Simulation summary

PBEsol on HSE06 geometries predicts that Ta on Si's site in zinc-blende SiGe in F-43m (an ordered alloy, charge 0, spin 1/2, about D2d symmetry, nucleus: Ta with 4 Ge at 2.53 Å, part of the defect and with the most spin) (remark: transition-metal guests' couplings missed their lab check; much of the isotropic part may be the PAW potential's error; the PAW potential made test molecules' isotropic parts too large; the orbital term is left out, and may be large; the isotropic part lacks core polarization) has an isotropic part a_iso of the ¹⁸¹Ta hyperfine tensor of -29.9 MHz.